{"formula": "ordered Mg0.5Zn0.5Sc", "sg": "P4mm, No. 99", "xc": "GGA-PBEsol", "density of states within about 0.2 eV of the Fermi energy [states/eV per atom]": 1.105, "average vF [10⁵ m/s]": 2.845, "VRH shear modulus G [GPa]": 36.97, "VRH Young's modulus [GPa]": 91.50, "elastic stiffness constant C11 [GPa]": 94.69, "elastic stiffness constant C12 [GPa]": 29.78}
{"formula": "ScBr2I", "sg": "P63/mmc, No. 194", "xc": "MGGAC", "density of states within about 0.2 eV of the Fermi energy [states/eV per atom]": 0.773}
{"formula": "HfZrNbTe6", "sg": "P3m1, No. 156", "xc": "LDA (VWN)", "density of states within about 0.2 eV of the Fermi energy [states/eV per atom]": 0.494}
{"formula": "Y4ZnGa3", "sg": "P4/mmm, No. 123", "xc": "GGA-PBEsol", "density of states within about 0.2 eV of the Fermi energy [states/eV per atom]": 0.533, "VRH shear modulus G [GPa]": 40.60, "VRH Young's modulus [GPa]": 102.5, "elastic stiffness constant C11 [GPa]": 139.9, "elastic stiffness constant C12 [GPa]": 18.21, "elastic stiffness constant C13 [GPa]": 56.58}
{"formula": "LaPt4Al3", "sg": "R-3m, No. 166", "case": "+2.25% biaxial strain in the (11-20) plane", "xc": "HSE", "density of states within about 0.2 eV of the Fermi energy [states/eV per atom]": 0.229, "strain-induced change in total energy [meV atom⁻¹]": 11.02, "mean in-plane stress σ∥ (positive = tensile) [GPa]": 4.227}
{"formula": "Cu4MnSe4", "sg": "I-42m, No. 121", "case": "at 4 GPa", "xc": "GGA-PBEsol", "density of states within about 0.2 eV of the Fermi energy [states/eV per atom]": 0.329, "spin polarisation in the vicinity of the Fermi level [%]": 93.16, "max. atomic spin moment ms [Bohr magnetons]": 3.138}
{"formula": "BaCaCu", "sg": "I4mm", "xc": "r2SCAN+SOC", "density of states within about 0.2 eV of the Fermi energy [states/eV per atom]": 0.958, "average vF [10⁵ m/s]": 3.568}
{"formula": "YRu2P2", "sg": "I4/mmm", "case": "+1.12% shear strain between [100] and [001]", "xc": "GGA-PBEsol", "density of states within about 0.2 eV of the Fermi energy [states/eV per atom]": 0.383, "strain-induced change in total energy [meV atom⁻¹]": 0.554, "shear stress τ [GPa]": 1.046}
{"formula": "Ti3Si5", "sg": "P-62m, No. 189", "xc": "HSE", "density of states within about 0.2 eV of the Fermi energy [states/eV per atom]": 0.321}
{"formula": "In3SbTe2", "sg": "I4/mmm, No. 139", "xc": "GGA-PBEsol", "density of states within about 0.2 eV of the Fermi energy [states/eV per atom]": 0.349}
{"formula": "RuCuZn2", "sg": "P4/mmm, No. 123", "xc": "GGA-PBEsol", "density of states within about 0.2 eV of the Fermi energy [states/eV per atom]": 0.395, "average vF [10⁵ m/s]": 4.665, "VRH shear modulus G [GPa]": 72.83, "VRH Young's modulus [GPa]": 192.3, "elastic stiffness constant C11 [GPa]": 274.9, "elastic stiffness constant C12 [GPa]": 97.18}
{"formula": "MnAu2Ga", "sg": "Fm-3m, No. 225", "case": "+2.4% uniaxial strain along [110], other dimensions held", "xc": "BLYP", "density of states within about 0.2 eV of the Fermi energy [states/eV per atom]": 0.440, "average vF [10⁵ m/s]": 7.514, "spin polarisation in the vicinity of the Fermi level [%]": -19.74, "max. atomic spin moment ms [Bohr magnetons]": 4.026}
{"formula": "Sr2Zn4AlInSi2", "sg": "C2, No. 5", "xc": "GGA-PBEsol", "density of states within about 0.2 eV of the Fermi energy [states/eV per atom]": 0.222}
{"formula": "ZnAg", "sg": "R-3m, No. 166", "case": "on the lattice of AuAg", "xc": "GGA-PBEsol", "density of states within about 0.2 eV of the Fermi energy [states/eV per atom]": 0.289, "average vF [10⁵ m/s]": 11.98, "unscreened plasma energy averaged over polarisation directions [eV]": 8.669, "unscreened plasma energy in the basal plane [eV]": 8.470, "ħω_p,c [eV]": 9.056, "⟨ρλ⟩ (orientational average) [10⁻¹⁶ Ω m²]": 8.780}
{"formula": "FeGa", "sg": "Pm-3m, No. 221", "case": "on the lattice of FeAl", "xc": "mTASK", "density of states within about 0.2 eV of the Fermi energy [states/eV per atom]": 0.780, "average vF [10⁵ m/s]": 4.414, "spin polarisation in the vicinity of the Fermi level [%]": -74.81, "max. atomic spin moment ms [Bohr magnetons]": 2.539}
{"formula": "HfZnNiAl", "sg": "P63mc, No. 186", "xc": "WC", "density of states within about 0.2 eV of the Fermi energy [states/eV per atom]": 0.363}
{"formula": "TiPt2Se6", "sg": "P-3m1, No. 164", "case": "at 6 GPa", "xc": "optB86b-vdW", "density of states within about 0.2 eV of the Fermi energy [states/eV per atom]": 0.292}
{"formula": "Ti3ZnN", "sg": "Pm-3m, No. 221", "xc": "GGA-PBEsol", "density of states within about 0.2 eV of the Fermi energy [states/eV per atom]": 0.680, "unscreened plasma energy averaged over polarisation directions [eV]": 3.100, "⟨ρλ⟩ (orientational average) [10⁻¹⁶ Ω m²]": 14.34}
{"formula": "HfCo2B2", "sg": "I4/mmm, No. 139", "xc": "WC", "density of states within about 0.2 eV of the Fermi energy [states/eV per atom]": 0.371}
{"formula": "MgSc3C", "sg": "Pm-3m, No. 221", "xc": "HSE", "density of states within about 0.2 eV of the Fermi energy [states/eV per atom]": 0.560}
{"formula": "La2PdSn3", "sg": "Cm, No. 8", "xc": "r²SCAN", "density of states within about 0.2 eV of the Fermi energy [states/eV per atom]": 0.548, "unscreened plasma energy averaged over polarisation directions [eV]": 1.828, "⟨ρλ⟩ (orientational average) [10⁻¹⁶ Ω m²]": 42.83}
{"formula": "YWO4", "sg": "Cmmm", "xc": "GGA-PBEsol", "density of states within about 0.2 eV of the Fermi energy [states/eV per atom]": 0.426, "VRH shear modulus G [GPa]": 71.40, "VRH Young's modulus [GPa]": 190.7, "Poisson's ratio from the Hill-averaged bulk and shear moduli": 0.335, "aggregate compressional wave velocity VP [km s⁻¹]": 6.309, "S-wave velocity of the polycrystalline material [km s⁻¹]": 3.141}
{"formula": "Y2AuZnSi2", "sg": "P-6m2, No. 187", "xc": "vdW-DF-C09", "density of states within about 0.2 eV of the Fermi energy [states/eV per atom]": 0.634}
{"formula": "Ti2CuB2", "sg": "P4/mbm", "xc": "HSE", "density of states within about 0.2 eV of the Fermi energy [states/eV per atom]": 0.339}
{"formula": "B2 TiRu", "sg": "Pm-3m", "case": "-4.5% uniaxial strain along [111], other dimensions held", "xc": "HSE", "density of states within about 0.2 eV of the Fermi energy [states/eV per atom]": 0.166, "average vF [10⁵ m/s]": 8.788, "strain-induced change in total energy [meV atom⁻¹]": 38.93, "σ_uniaxial (tensile > 0) [GPa]": -20.95}
{"formula": "Zr3S5Te", "sg": "P3m1, No. 156", "xc": "MN12-SX", "density of states within about 0.2 eV of the Fermi energy [states/eV per atom]": 0.105}
{"formula": "MoB3", "sg": "R-3m", "xc": "GGA-PBEsol", "density of states within about 0.2 eV of the Fermi energy [states/eV per atom]": 0.120}
{"formula": "LuPd", "sg": "Pm-3m, No. 221", "case": "on the lattice of ScPd", "xc": "WC", "density of states within about 0.2 eV of the Fermi energy [states/eV per atom]": 0.510, "average vF [10⁵ m/s]": 8.175}
{"formula": "CoSi2", "sg": "I4/mcm", "xc": "DFT-LDA", "density of states within about 0.2 eV of the Fermi energy [states/eV per atom]": 0.337}
{"formula": "VWCN", "sg": "P3m1, No. 156", "xc": "DFT-LDA", "density of states within about 0.2 eV of the Fermi energy [states/eV per atom]": 0.233, "average vF [10⁵ m/s]": 2.680}
{"formula": "Co4Ti3Fe", "sg": "Im-3m, No. 229", "xc": "vdW-DF-cx", "density of states within about 0.2 eV of the Fermi energy [states/eV per atom]": 1.508, "spin polarisation in the vicinity of the Fermi level [%]": -45.31, "max. atomic spin moment ms [Bohr magnetons]": 2.416}
{"formula": "TaNb2Mo", "sg": "Immm, No. 71", "xc": "vdW-DF3-opt1", "density of states within about 0.2 eV of the Fermi energy [states/eV per atom]": 0.920, "average vF [10⁵ m/s]": 4.940}